Relaxed structures from a DFT study of these cases:
- an N dangling bond (backed by three Ga) with Se in place of the N near the interface of Al2O3 on GaN(0001)
- an N dangling bond (backed by three Ga) near the interface of Al2O3 on GaN(0001)

They can include metastable forms and reference structures, such as a clean host or a free molecule. Learned potentials proposed many of the starting structures, and made any amorphous part.

A periodic cell (Al52Ga75H3N74O79Se, charge +2), relaxed in r2SCAN:
284
Lattice="11.4785 0 0 -0.4415 11.47 0 -0.3313 -0.3754 23.6772" pbc="T T T"
N 0.816 10.025 0.039
N 8.675 2.474 0.113
N 2.558 4.046 0.083
N 10.928 4.849 0.125
N 7.848 5.506 0.054
N 6.55 0.163 0.229
N 4.752 6.279 0.169
N 6.948 8.548 0.15
N 3.907 9.36 0.181
N 1.691 7.046 0.25
N 10.031 7.85 0.297
N 9.112 10.859 0.286
Ga 5.193 1.482 0.668
Ga 2.304 2.233 0.7
Ga 7.313 3.762 0.677
Ga 2.55 10.617 0.735
Ga 10.36 3.122 0.767
Ga 4.323 4.501 0.756
Ga 1.219 5.241 0.797
Ga 9.548 6.045 0.807
Ga 6.542 6.761 0.773
Ga 3.478 7.577 0.811
Ga 0.344 8.318 0.831
Ga 5.662 9.827 0.817
Ga 10.935 11.195 0.791
Ga 8.297 0.734 0.85
Ga 8.65 9.074 0.887
N 5.192 1.441 2.667
N 2.126 2.203 2.657
N 10.492 2.982 2.704
N 7.391 3.734 2.683
N 4.308 4.494 2.722
N 1.225 5.26 2.744
N 6.527 6.789 2.738
N 2.541 10.618 2.706
N 10.953 11.361 2.723
N 8.289 0.694 2.78
N 9.607 6.02 2.76
N 3.435 7.561 2.755
N 0.353 8.321 2.771
N 8.719 9.088 2.814
N 5.648 9.854 2.761
Ga 3.441 0.925 3.339
Ga 0.355 1.694 3.314
Ga 5.639 3.213 3.336
Ga 6.51 0.18 3.368
Ga 8.72 2.484 3.373
Ga 2.55 3.978 3.361
Ga 10.942 4.756 3.389
Ga 7.838 5.501 3.366
Ga 4.763 6.274 3.363
Ga 1.675 7.038 3.396
Ga 10.058 7.804 3.396
Ga 6.954 8.567 3.41
Ga 3.872 9.352 3.369
Ga 0.803 10.101 3.398
Ga 9.175 10.88 3.397
N 6.519 0.179 5.317
N 3.423 0.932 5.297
N 0.347 1.69 5.285
N 8.741 2.469 5.325
N 5.643 3.222 5.296
N 2.538 3.98 5.317
N 10.942 4.746 5.339
N 7.848 5.515 5.316
N 4.758 6.289 5.315
N 1.663 7.038 5.343
N 10.062 7.805 5.344
N 3.866 9.354 5.321
N 0.783 10.102 5.341
N 9.186 10.88 5.343
N 6.966 8.586 5.351
Ga 5.183 1.446 5.949
Ga 4.312 4.499 5.929
Ga 11.391 -0.08 5.987
Ga 8.287 0.681 5.964
Ga 2.098 2.198 5.968
Ga 10.511 2.959 5.976
Ga 7.405 3.738 5.956
Ga 1.223 5.258 5.993
Ga 9.609 6.023 5.973
Ga 6.528 6.795 5.957
Ga 3.429 7.566 5.956
Ga 0.342 8.32 5.992
Ga 8.744 9.092 5.979
Ga 5.631 9.87 5.962
Ga 2.542 10.627 5.975
N -0.068 -0.1 7.94
N 8.298 0.662 7.911
N 5.177 1.443 7.89
N 2.098 2.192 7.926
N 10.526 2.943 7.934
N 7.42 3.732 7.9
N 4.316 4.504 7.868
N 9.612 6.014 7.917
N 6.545 6.807 7.895
N 3.428 7.567 7.899
N 0.35 8.306 7.941
N 8.77 9.085 7.924
N 5.634 9.875 7.904
N 2.535 10.622 7.919
N 1.22 5.253 7.957
Ga 8.746 2.443 8.547
Ga 5.641 3.225 8.507
Ga 2.576 3.968 8.549
Ga 4.774 6.292 8.495
Ga 6.984 8.608 8.523
Ga 3.868 9.354 8.545
Ga 6.518 0.195 8.558
Ga 3.427 0.923 8.587
Ga 0.356 1.66 8.639
Ga 10.91 4.738 8.588
Ga 7.849 5.52 8.567
Ga 1.681 7.047 8.585
Ga 10.071 7.779 8.596
Ga 0.794 10.075 8.62
Ga 9.202 10.872 8.584
N 5.638 3.249 10.424
N 4.786 6.315 10.409
N 6.992 8.663 10.445
N 6.495 0.245 10.495
N 3.403 0.92 10.533
N 8.749 2.442 10.478
N 2.606 3.969 10.502
N 7.819 5.529 10.519
N 10.074 7.746 10.54
N 3.856 9.37 10.475
N 9.228 10.879 10.522
N 0.353 1.629 10.625
N 10.879 4.737 10.552
N 1.702 7.024 10.556
N 0.806 10.011 10.575
Ga 1.226 5.212 11.014
Ga 7.397 3.716 11.056
Ga 4.38 4.552 11.078
Ga 6.512 6.866 11.084
Ga 3.49 7.585 11.096
Ga 8.774 9.108 11.105
Ga 5.633 9.922 11.072
Ga 8.282 0.666 11.185
Ga 5.149 1.518 11.171
Ga 2.128 2.21 11.219
Ga 10.479 2.925 11.159
Ga 2.539 10.608 11.217
Ga 9.538 6.017 11.293
Ga 0.34 8.233 11.27
Ga -0.507 11.27 11.315
H 8.326 0.576 12.716
O 1.105 5.032 12.836
O 6.592 7.393 12.834
O 4.794 1.937 12.932
O 7.325 3.357 12.866
O 4.792 4.782 12.904
O 3.892 7.508 12.884
O 9.082 8.961 12.921
O 5.331 10.008 12.874
O 1.837 2.458 13.044
O 10.399 3.006 13.08
O 9.039 6.129 13.133
O -0.243 10.709 13.093
O 2.555 10.829 13.082
O 0.231 7.849 13.156
Al 5.609 3.306 13.745
Al 8.148 7.674 13.677
Al 0.51 3.6 13.804
Al 5.3 8.395 13.815
Al 8.73 2.907 13.895
Al 4.043 6.066 13.916
Al 0.849 6.381 13.947
Al 4.16 10.912 13.945
Al 10.574 9.2 14.087
Al 1.139 11.131 14.317
Al 2.844 2.397 14.53
O 8.666 1.33 14.741
O -0.278 5.227 14.827
O 2.443 6.193 14.751
O 6.968 8.633 14.848
Al 9.35 5.739 14.921
O 5.55 0.482 15.002
O 4.124 3.601 14.976
O 4.253 9.433 14.968
O 5.09 6.866 15.057
O 9.652 7.631 15.094
O 3.065 0.729 15.193
O 0.433 0.776 15.191
O 6.665 2.982 15.214
O 8.984 4.023 15.186
O 0.71 9.606 15.221
O 9.445 10.252 15.216
Al 10.156 0.508 15.378
O 1.368 3.143 15.361
Al 7.037 1.178 15.59
O 7.537 5.954 15.641
Al 7.96 9.653 15.942
Al 6.507 7.328 16.126
Al 7.462 4.232 16.281
Al 4.516 0.845 16.493
Al 2.437 6.506 16.496
Al 0.633 1.99 16.645
Al -0.143 5.095 16.637
O 7.26 11.108 16.558
Al 4.336 3.97 16.708
Al 4.079 9.173 16.659
O 10.335 1.476 16.837
O 0.746 6.558 16.848
O 2.608 8.223 16.841
Al 0.974 9.062 16.879
O 9.739 5.839 16.957
Al 9.616 7.624 17.023
O 7.966 8.28 17.077
O 6.15 1.454 17.202
O 3.807 2.372 17.248
O 5.914 4.537 17.344
O 5.333 8.066 17.344
O 3.213 5.211 17.405
O 10.759 8.918 17.43
O 0.016 3.588 17.52
O 3.982 10.765 17.459
O 8.497 3.84 17.77
Al 9.554 2.479 18.029
Al 7.144 0.38 18.078
O 1.534 1.398 18.123
O 1.547 9.844 18.459
O 8.493 1.206 18.744
Al 9.044 5.379 18.691
Al 3.249 2.309 18.921
O 9.685 7.236 19
Al 5.068 7.683 19.053
Al 10.271 9.329 19.107
Al 1.536 -0.036 19.202
Al 5.874 4.644 19.165
O 5.912 10.801 19.248
O -0.633 11.045 19.321
Al 0.295 3.502 19.397
O 2.123 3.679 19.357
Al 2.918 5.322 19.365
O 4.638 6.018 19.41
O 1.652 6.642 19.438
O 3.746 8.819 19.428
O 8.68 10.13 19.353
Al 4.102 10.659 19.355
O 10.558 2.218 19.511
O 10.672 4.976 19.468
O 3.409 0.614 19.606
O 4.777 3.289 19.648
Al 1.942 8.444 19.641
Al 9.847 0.518 19.68
O 7.511 5.214 19.7
Al -0.213 6.683 19.82
O 6.496 8.091 19.931
Al 7.112 9.686 19.857
O 0.105 8.518 20.085
O 1.191 11.126 21.11
O 6.684 2.092 21.341
O 0.537 3.716 21.305
O 3.041 5.151 21.298
O 3.998 10.617 21.326
O 9.203 0.619 21.376
Al 5.2 2.956 21.506
O 5.79 4.772 21.546
O 2.042 8.606 21.472
Al 3.185 0.453 21.644
O 3.393 2.292 21.573
O 8.937 3.864 21.594
Al 7.581 5.134 21.623
O 10.771 6.351 21.566
O 7.227 9.743 21.634
O 8.01 6.916 21.735
O 4.829 7.641 21.744
Al 0.481 9.562 21.744
O 10.02 9.279 21.759
Al 8.301 2.138 21.878
Al 2.229 3.66 21.85
Al 10.582 4.554 21.897
Al 6.62 8.064 21.869
Al 4.471 5.903 21.973
Al 3.663 8.998 21.989
Al 9.611 7.547 22.14
Al 8.74 10.482 22.13
H 6.248 -0.241 22.883
H 1.355 6.705 22.906
Se -0.002 1.31 23.193
N 3.149 0.488 23.652
N 5.243 2.872 23.666

A periodic cell (Al52Ga75H3N74O79Se), relaxed in r2SCAN:
284
Lattice="11.4785 0 0 -0.4415 11.47 0 -0.3313 -0.3754 23.6772" pbc="T T T"
N 0.82 10.021 0.041
N 8.673 2.474 0.117
N 2.557 4.047 0.093
N 10.932 4.851 0.14
N 7.849 5.508 0.05
N 6.558 0.163 0.235
N 4.753 6.28 0.174
N 6.951 8.549 0.152
N 3.911 9.359 0.19
N 1.693 7.043 0.258
N 10.035 7.85 0.298
N 9.119 10.858 0.291
Ga 5.201 1.48 0.678
Ga 2.307 2.226 0.707
Ga 7.318 3.757 0.685
Ga 2.556 10.618 0.747
Ga 10.363 3.114 0.775
Ga 4.326 4.497 0.766
Ga 1.222 5.239 0.815
Ga 9.552 6.042 0.817
Ga 6.548 6.758 0.781
Ga 3.481 7.575 0.825
Ga 0.349 8.316 0.841
Ga 5.668 9.826 0.83
Ga 10.943 11.195 0.798
Ga 8.303 0.734 0.861
Ga 8.656 9.072 0.896
N 5.194 1.445 2.671
N 2.126 2.205 2.662
N 10.492 2.982 2.711
N 7.391 3.737 2.687
N 4.309 4.496 2.728
N 6.527 6.792 2.742
N 2.542 10.622 2.712
N 10.953 11.363 2.727
N 8.29 0.695 2.786
N 1.225 5.262 2.754
N 9.605 6.022 2.766
N 3.435 7.564 2.763
N 0.352 8.323 2.776
N 8.718 9.09 2.819
N 5.649 9.857 2.768
Ga 3.441 0.931 3.347
Ga 0.354 1.698 3.321
Ga 5.639 3.218 3.346
Ga 6.51 0.185 3.377
Ga 8.717 2.488 3.38
Ga 2.55 3.982 3.369
Ga 10.938 4.758 3.395
Ga 7.834 5.504 3.374
Ga 4.762 6.278 3.372
Ga 1.674 7.042 3.405
Ga 10.056 7.806 3.404
Ga 6.952 8.57 3.419
Ga 3.871 9.357 3.378
Ga 0.802 10.105 3.406
Ga 9.174 10.883 3.405
N 6.518 0.181 5.324
N 3.424 0.935 5.304
N 0.347 1.692 5.291
N 8.739 2.47 5.332
N 5.643 3.223 5.304
N 2.539 3.982 5.324
N 10.941 4.748 5.345
N 7.846 5.516 5.324
N 4.758 6.29 5.322
N 3.866 9.355 5.329
N 0.784 10.104 5.346
N 9.185 10.881 5.349
N 1.663 7.04 5.35
N 10.062 7.807 5.351
N 6.965 8.588 5.358
Ga 4.314 4.498 5.935
Ga 11.392 -0.081 5.989
Ga 8.288 0.681 5.969
Ga 5.186 1.447 5.956
Ga 2.1 2.197 5.97
Ga 10.511 2.958 5.977
Ga 7.406 3.737 5.963
Ga 1.223 5.258 5.995
Ga 9.609 6.022 5.975
Ga 6.529 6.795 5.962
Ga 3.431 7.567 5.961
Ga 0.344 8.319 5.995
Ga 8.745 9.091 5.983
Ga 5.633 9.87 5.968
Ga 2.545 10.628 5.978
N -0.075 -0.096 7.945
N 8.292 0.668 7.919
N 5.174 1.449 7.9
N 2.094 2.197 7.932
N 10.52 2.948 7.939
N 7.414 3.737 7.91
N 4.312 4.509 7.877
N 9.607 6.018 7.923
N 6.541 6.812 7.904
N 3.425 7.572 7.907
N 0.346 8.311 7.945
N 8.765 9.089 7.93
N 5.631 9.881 7.913
N 2.532 10.627 7.925
N 1.216 5.257 7.963
Ga 8.739 2.449 8.547
Ga 5.634 3.232 8.511
Ga 2.57 3.975 8.545
Ga 4.767 6.299 8.495
Ga 6.977 8.616 8.523
Ga 3.862 9.362 8.545
Ga 6.51 0.202 8.562
Ga 3.421 0.93 8.585
Ga 0.348 1.667 8.632
Ga 10.904 4.744 8.583
Ga 7.842 5.526 8.566
Ga 1.676 7.054 8.581
Ga 10.065 7.786 8.591
Ga 0.789 10.082 8.615
Ga 9.195 10.879 8.582
N 5.631 3.253 10.437
N 4.779 6.32 10.415
N 6.486 0.251 10.508
N 3.398 0.925 10.539
N 8.741 2.451 10.484
N 2.6 3.973 10.505
N 7.814 5.533 10.526
N 10.069 7.752 10.543
N 6.987 8.667 10.452
N 3.853 9.375 10.482
N 9.217 10.886 10.527
N 0.345 1.634 10.627
N 10.875 4.742 10.557
N 1.697 7.028 10.563
N 0.8 10.018 10.577
Ga 1.224 5.214 11.007
Ga 10.476 2.927 11.148
Ga 7.393 3.718 11.054
Ga 4.376 4.557 11.072
Ga 6.509 6.869 11.075
Ga 3.488 7.588 11.09
Ga 8.773 9.11 11.095
Ga 5.631 9.924 11.066
Ga 8.28 0.668 11.183
Ga 5.143 1.521 11.175
Ga 2.123 2.211 11.204
Ga 2.537 10.61 11.207
Ga 9.535 6.02 11.279
Ga 0.338 8.236 11.256
Ga -0.511 11.269 11.301
H 8.313 0.609 12.716
O 1.105 5.029 12.838
O 6.581 7.389 12.836
O 7.319 3.366 12.876
O 4.779 4.784 12.912
O 3.88 7.513 12.89
O 9.074 8.965 12.923
O 5.33 10.006 12.879
O 4.78 1.943 12.95
O 1.837 2.453 13.042
O 10.4 3.005 13.084
O 9.034 6.134 13.137
O -0.249 10.707 13.094
O 2.554 10.834 13.086
O 0.225 7.852 13.161
Al 5.607 3.313 13.746
Al 8.139 7.676 13.663
Al 0.517 3.59 13.796
Al 5.292 8.393 13.808
Al 8.733 2.907 13.889
Al 4.032 6.07 13.916
Al 0.841 6.379 13.939
Al 4.16 10.91 13.944
Al 10.569 9.199 14.073
Al 1.135 11.132 14.302
Al 2.86 2.396 14.513
O 8.665 1.337 14.756
O -0.283 5.234 14.832
O 2.431 6.198 14.758
Al 9.344 5.743 14.917
O 6.965 8.629 14.851
O 5.549 0.475 15.01
O 4.125 3.604 14.988
O 4.248 9.431 14.973
O 5.082 6.865 15.062
O 9.652 7.632 15.101
O 3.064 0.736 15.204
O 0.432 0.78 15.177
O 6.656 2.981 15.226
O 8.979 4.024 15.185
O 0.713 9.618 15.227
O 9.445 10.25 15.217
Al 10.156 0.505 15.373
O 1.374 3.141 15.359
Al 7.034 1.179 15.593
O 7.529 5.948 15.649
Al 7.961 9.648 15.94
Al 6.502 7.326 16.123
Al 7.463 4.227 16.287
Al 4.512 0.844 16.498
Al 2.426 6.498 16.504
Al 0.641 1.978 16.637
Al -0.158 5.08 16.638
O 7.259 11.101 16.558
Al 4.343 3.968 16.718
Al 4.073 9.167 16.663
O 10.345 1.449 16.843
O 2.595 8.22 16.843
O 0.745 6.521 16.888
Al 0.977 9.089 16.884
O 9.729 5.84 16.958
Al 9.62 7.625 17.024
O 7.968 8.278 17.078
O 6.152 1.447 17.209
O 3.815 2.371 17.265
O 5.331 8.063 17.345
O 5.921 4.529 17.362
O 3.225 5.214 17.408
O 10.766 8.918 17.435
O -0.008 3.564 17.511
O 3.982 10.761 17.462
O 8.507 3.832 17.771
Al 9.578 2.478 18.023
Al 7.155 0.376 18.079
O 1.532 1.386 18.117
O 1.552 9.85 18.465
O 8.504 1.208 18.738
Al 9.047 5.376 18.692
Al 3.271 2.316 18.943
O 9.691 7.243 19.001
Al 5.071 7.682 19.058
Al 10.271 9.32 19.118
Al 1.539 -0.033 19.211
Al 5.881 4.643 19.189
O 2.123 3.68 19.338
O 8.678 10.128 19.338
O 5.916 10.801 19.251
O -0.631 11.038 19.333
Al 0.3 3.504 19.401
O 10.688 4.982 19.437
Al 2.926 5.319 19.373
O 4.643 6.018 19.41
O 3.748 8.819 19.418
Al 4.103 10.659 19.361
O 10.568 2.215 19.516
O 1.666 6.642 19.451
O 3.415 0.614 19.606
Al 1.948 8.445 19.648
Al 9.85 0.517 19.683
O 4.779 3.29 19.663
O 7.524 5.212 19.705
Al -0.205 6.679 19.817
O 6.499 8.092 19.93
Al 7.116 9.685 19.862
O 0.115 8.513 20.085
O 1.199 11.124 21.112
O 6.696 2.107 21.332
O 0.544 3.731 21.3
O 3.051 5.141 21.3
O 3.999 10.612 21.325
O 9.199 0.614 21.373
Al 5.208 2.957 21.543
O 5.796 4.78 21.538
O 2.051 8.61 21.474
O 3.387 2.291 21.568
O 8.951 3.863 21.596
Al 7.591 5.135 21.65
O 10.768 6.342 21.558
O 7.236 9.743 21.634
Al 3.186 0.451 21.669
O 8.015 6.92 21.732
O 4.831 7.642 21.74
O 10.022 9.277 21.747
Al 0.488 9.564 21.761
Al 8.307 2.138 21.896
Al 2.229 3.661 21.877
Al 10.59 4.55 21.932
Al 6.625 8.065 21.885
Al 4.473 5.903 21.989
Al 3.667 8.999 22.011
Al 9.616 7.544 22.148
Al 8.746 10.483 22.143
H 6.259 -0.244 22.891
H 1.358 6.699 22.915
Se 0 1.313 23.203
N 3.159 0.488 23.656
N 5.243 2.875 23.659

A periodic cell (Al52Ga75H3N74O79Se), relaxed in HSE06:
284
Lattice="11.4785 0 0 -0.4415 11.47 0 -0.3313 -0.3754 23.6772" pbc="T T T"
N 0.819 10.022 0.043
N 8.674 2.473 0.123
N 2.556 4.046 0.09
N 10.932 4.85 0.14
N 7.848 5.508 0.053
N 6.557 0.163 0.239
N 4.751 6.281 0.174
N 6.948 8.55 0.153
N 3.909 9.359 0.187
N 1.692 7.043 0.262
N 10.034 7.85 0.296
N 9.118 10.859 0.288
Ga 5.199 1.479 0.678
Ga 2.307 2.227 0.706
Ga 7.317 3.757 0.683
Ga 2.555 10.618 0.744
Ga 10.362 3.116 0.777
Ga 4.324 4.499 0.763
Ga 1.222 5.238 0.813
Ga 9.552 6.043 0.814
Ga 6.547 6.759 0.778
Ga 3.479 7.576 0.824
Ga 0.348 8.316 0.841
Ga 5.665 9.827 0.83
Ga 10.941 11.194 0.799
Ga 8.303 0.732 0.862
Ga 8.655 9.073 0.892
N 5.193 1.446 2.671
N 2.126 2.205 2.66
N 10.492 2.983 2.711
N 7.39 3.737 2.686
N 4.308 4.498 2.725
N 6.526 6.793 2.74
N 2.542 10.622 2.71
N 10.953 11.363 2.726
N 8.29 0.695 2.786
N 1.225 5.262 2.753
N 9.605 6.023 2.764
N 3.434 7.565 2.762
N 0.352 8.324 2.776
N 8.718 9.091 2.815
N 5.647 9.857 2.768
Ga 3.44 0.932 3.345
Ga 0.354 1.699 3.318
Ga 5.638 3.22 3.343
Ga 6.509 0.186 3.374
Ga 8.717 2.489 3.377
Ga 2.55 3.983 3.367
Ga 10.938 4.76 3.393
Ga 7.834 5.505 3.37
Ga 4.761 6.279 3.369
Ga 1.673 7.043 3.403
Ga 10.055 7.807 3.401
Ga 6.952 8.571 3.415
Ga 3.87 9.358 3.377
Ga 0.802 10.106 3.404
Ga 9.174 10.883 3.403
N 6.518 0.182 5.322
N 3.424 0.936 5.302
N 0.348 1.693 5.289
N 8.739 2.472 5.329
N 5.642 3.225 5.301
N 2.539 3.983 5.322
N 10.941 4.75 5.343
N 7.847 5.518 5.32
N 4.758 6.291 5.32
N 1.664 7.042 5.348
N 10.062 7.808 5.348
N 3.866 9.357 5.327
N 0.784 10.105 5.345
N 9.185 10.882 5.347
N 6.965 8.589 5.355
Ga 4.314 4.5 5.931
Ga 11.393 -0.08 5.986
Ga 8.289 0.682 5.965
Ga 5.186 1.448 5.952
Ga 2.1 2.199 5.968
Ga 10.512 2.96 5.973
Ga 7.406 3.739 5.957
Ga 1.224 5.259 5.992
Ga 9.609 6.024 5.971
Ga 6.529 6.796 5.958
Ga 3.432 7.568 5.958
Ga 0.344 8.321 5.992
Ga 8.745 9.093 5.979
Ga 5.633 9.871 5.964
Ga 2.545 10.629 5.976
N -0.073 -0.093 7.943
N 8.294 0.67 7.915
N 5.174 1.451 7.897
N 2.095 2.199 7.929
N 10.521 2.95 7.934
N 7.414 3.74 7.904
N 4.312 4.511 7.873
N 9.608 6.02 7.919
N 6.541 6.814 7.9
N 3.426 7.574 7.905
N 0.348 8.313 7.943
N 8.765 9.091 7.927
N 5.632 9.882 7.909
N 2.533 10.629 7.923
N 1.217 5.259 7.96
Ga 8.739 2.454 8.538
Ga 5.634 3.234 8.505
Ga 2.57 3.977 8.543
Ga 4.768 6.3 8.492
Ga 6.978 8.618 8.517
Ga 3.863 9.365 8.54
Ga 6.512 0.203 8.555
Ga 3.421 0.932 8.582
Ga 0.349 1.669 8.629
Ga 10.905 4.746 8.579
Ga 7.843 5.528 8.56
Ga 1.677 7.055 8.577
Ga 10.066 7.788 8.586
Ga 0.79 10.084 8.612
Ga 9.196 10.881 8.576
N 5.632 3.257 10.429
N 4.783 6.32 10.413
N 6.99 8.67 10.447
N 6.489 0.251 10.501
N 3.398 0.928 10.536
N 8.743 2.459 10.473
N 2.6 3.977 10.503
N 7.815 5.535 10.52
N 10.071 7.754 10.538
N 3.853 9.377 10.478
N 9.22 10.888 10.523
N 0.346 1.637 10.624
N 10.876 4.745 10.552
N 1.699 7.029 10.559
N 0.803 10.019 10.575
Ga 7.393 3.72 11.049
Ga 1.223 5.217 11.005
Ga 10.476 2.93 11.144
Ga 4.377 4.557 11.071
Ga 6.513 6.873 11.069
Ga 3.492 7.589 11.082
Ga 8.775 9.111 11.089
Ga 5.632 9.925 11.061
Ga 8.283 0.676 11.166
Ga 5.147 1.523 11.163
Ga 2.123 2.216 11.203
Ga 2.539 10.614 11.205
Ga 9.535 6.022 11.272
Ga 0.34 8.236 11.252
Ga -0.508 11.27 11.295
H 8.325 0.639 12.706
O 1.093 5.031 12.835
O 6.591 7.395 12.83
O 4.796 1.938 12.935
O 7.317 3.37 12.87
O 4.766 4.777 12.917
O 3.89 7.512 12.881
O 9.082 8.965 12.917
O 5.33 10.001 12.874
O 1.84 2.462 13.042
O 10.396 3.007 13.08
O 9.037 6.14 13.133
O -0.241 10.708 13.09
O 2.558 10.835 13.089
O 0.229 7.851 13.159
Al 5.603 3.304 13.742
Al 8.148 7.679 13.66
Al 0.512 3.591 13.791
Al 5.3 8.391 13.802
Al 8.724 2.907 13.886
Al 4.037 6.078 13.91
Al 0.839 6.378 13.94
Al 4.164 10.899 13.94
Al 10.575 9.205 14.066
Al 1.134 11.13 14.306
Al 2.844 2.395 14.524
O 2.436 6.198 14.749
O 8.664 1.336 14.751
O -0.286 5.234 14.829
O 6.973 8.628 14.844
Al 9.339 5.745 14.915
O 5.54 0.474 15.004
O 4.125 3.583 14.995
O 4.258 9.427 14.971
O 5.089 6.87 15.052
O 9.644 7.631 15.1
O 3.054 0.74 15.21
O 0.43 0.777 15.179
O 6.66 2.978 15.219
O 8.972 4.028 15.177
O 0.709 9.616 15.228
O 9.45 10.253 15.21
Al 10.155 0.508 15.369
O 1.36 3.14 15.356
Al 7.03 1.174 15.584
O 7.527 5.948 15.66
Al 7.97 9.643 15.929
Al 6.506 7.331 16.117
Al 7.463 4.226 16.285
Al 4.51 0.839 16.494
Al 2.429 6.491 16.498
O 7.263 11.096 16.542
Al 0.637 1.976 16.638
Al -0.159 5.079 16.634
Al 4.345 3.956 16.723
Al 4.074 9.161 16.659
O 10.344 1.458 16.834
O 2.595 8.215 16.834
O 0.749 6.519 16.872
Al 0.973 9.073 16.88
O 9.73 5.836 16.954
Al 9.614 7.618 17.023
O 7.967 8.282 17.072
O 6.154 1.433 17.197
O 3.818 2.361 17.276
O 5.33 8.057 17.344
O 5.92 4.514 17.366
O 3.227 5.21 17.404
O 10.763 8.907 17.435
O -0.002 3.568 17.511
O 3.981 10.755 17.458
O 8.51 3.83 17.767
Al 9.575 2.473 18.02
Al 7.157 0.362 18.064
O 1.524 1.388 18.123
O 1.544 9.841 18.462
O 8.506 1.193 18.725
Al 9.05 5.368 18.692
Al 3.272 2.315 18.953
O 9.688 7.229 18.994
Al 5.068 7.683 19.058
Al 10.276 9.322 19.115
Al 1.538 -0.037 19.207
Al 5.88 4.641 19.191
O 5.916 10.796 19.242
O 2.124 3.679 19.344
O -0.634 11.038 19.329
Al 0.298 3.5 19.396
O 10.688 4.977 19.437
Al 2.926 5.317 19.373
O 4.643 6.018 19.407
O 1.662 6.641 19.449
O 3.742 8.817 19.414
O 8.682 10.121 19.351
Al 4.1 10.655 19.356
O 10.561 2.214 19.51
O 3.408 0.608 19.602
Al 1.941 8.444 19.648
Al 9.848 0.516 19.682
O 4.779 3.292 19.669
O 7.525 5.203 19.706
Al -0.211 6.675 19.815
O 6.49 8.099 19.936
Al 7.116 9.687 19.867
O 0.108 8.507 20.085
O 1.195 11.123 21.109
O 6.7 2.122 21.341
O 0.542 3.727 21.298
O 3.053 5.139 21.298
O 3.992 10.611 21.319
O 9.199 0.616 21.373
Al 5.209 2.963 21.548
O 5.795 4.784 21.54
O 2.045 8.612 21.47
O 3.387 2.287 21.563
O 8.951 3.864 21.603
O 10.76 6.338 21.554
O 7.239 9.741 21.636
Al 3.181 0.447 21.666
Al 7.59 5.132 21.652
O 8.011 6.92 21.733
O 4.827 7.642 21.741
O 10.025 9.275 21.752
Al 0.486 9.566 21.762
Al 8.309 2.141 21.904
Al 2.23 3.658 21.871
Al 10.59 4.547 21.931
Al 6.622 8.065 21.887
Al 4.473 5.903 21.989
Al 3.661 8.999 22.006
Al 9.613 7.542 22.146
Al 8.75 10.482 22.14
H 6.258 -0.245 22.898
H 1.356 6.701 22.921
Se -0.002 1.313 23.203
N 3.158 0.489 23.656
N 5.241 2.876 23.663
